Computed values

compound, space group, case, theory, remark, surface formation energy [J m-2]
rutile VO₂, -, "(100) surface plane, 6.8 Å slab", PBEsol, -, 0.8
Li2TiF6, P42/mnm, "(001) surface, 18.1 Å film", PBEsol, doubtful: it includes the strain energy of another functional's geometry, 0.2